Simulation summary

* CaPdZnGa [R3m]: mBEEF density of electronic states g(E) within roughly 0.2 eV on either side of the Fermi level 0.468 states/eV per atom, average v_F 6.079 10⁵ m/s
* Ag6Al [C2/m], (001) surface, 12.6 Å film: r2SCAN+D3(BJ)-ATM density of electronic states g(E) within roughly 0.2 eV on either side of the Fermi level 0.261 states/eV per atom
* TaSe₂ (tantalum diselenide) [Cmce], freestanding sheet, 2-layer-thick film: HSE06+D3(BJ) density of electronic states g(E) within roughly 0.2 eV on either side of the Fermi level 0.682 states/eV per atom
* SrMgPt₂Si₂ [P-3m1]: r2SCAN meta-GGA density of electronic states g(E) within roughly 0.2 eV on either side of the Fermi level 0.349 states/eV per atom
* MgSc₆Cu₅ (010) [Cmmm], slab thickness = 6.9 Å: HSE06 hybrid DFT (remark: doubtful) density of electronic states g(E) within roughly 0.2 eV on either side of the Fermi level 0.623 states/eV per atom
* Au3Cu3Ga [P63/m], (10-10) surface, 12.5 Å film: DFT (PBEsol) density of electronic states g(E) within roughly 0.2 eV on either side of the Fermi level 0.318 states/eV per atom
* TiGaAl [I41/amd], (001) surface, 18.0 Å film: DFT-LDA density of electronic states g(E) within roughly 0.2 eV on either side of the Fermi level 0.442 states/eV per atom
* Ca₂Pd₆Ga [C2/m]: MS-PBEl density of electronic states g(E) within roughly 0.2 eV on either side of the Fermi level 0.394 states/eV per atom
* IrIn2O6 [P42/mnm], (001) surface, 9.8 Å film: DFT (PBEsol) density of electronic states g(E) within roughly 0.2 eV on either side of the Fermi level 0.605 states/eV per atom, spin polarization around the Fermi energy 15.30 %, largest local magnetic moment (spin contribution) 0.206 Bohr magnetons
* La2AsTe [R-3m]: DFT (PBEsol) density of electronic states g(E) within roughly 0.2 eV on either side of the Fermi level 0.440 states/eV per atom, average v_F 5.431 10⁵ m/s, G_Hill 35.54 GPa, Young's modulus (Voigt–Reuss–Hill average) 90.43 GPa, stiffness matrix element C11 112.0 GPa, stiffness matrix element C12 33.71 GPa
* Sc₅FeZn₄ (110) [P4/mmm], slab thickness = 4.6 Å: DFT (PBEsol) density of electronic states g(E) within roughly 0.2 eV on either side of the Fermi level 1.260 states/eV per atom
* FeCo₄ (100) [I4/m], slab thickness = 9.4 Å: DFT (PBEsol) density of electronic states g(E) within roughly 0.2 eV on either side of the Fermi level 1.128 states/eV per atom, spin polarization around the Fermi energy -70.11 %, largest local magnetic moment (spin contribution) 2.800 Bohr magnetons
* MnAu₄Ag (101) [P4/mmm], slab thickness = 12.5 Å: r2SCAN+rVV10 (remark: not the ground state) density of electronic states g(E) within roughly 0.2 eV on either side of the Fermi level 0.312 states/eV per atom, largest local magnetic moment (spin contribution) 4.378 Bohr magnetons
* CoCu₂ (001) [P2/m], slab thickness = 18.5 Å: optB88-vdW density of electronic states g(E) within roughly 0.2 eV on either side of the Fermi level 0.963 states/eV per atom, spin polarization around the Fermi energy -65.34 %, largest local magnetic moment (spin contribution) 1.555 Bohr magnetons
* YZrB4 [P6/mmm]: HSE06 hybrid DFT density of electronic states g(E) within roughly 0.2 eV on either side of the Fermi level 0.190 states/eV per atom
* Nb₂W₃Mo₄ [P-3m1]: mBEEF density of electronic states g(E) within roughly 0.2 eV on either side of the Fermi level 0.472 states/eV per atom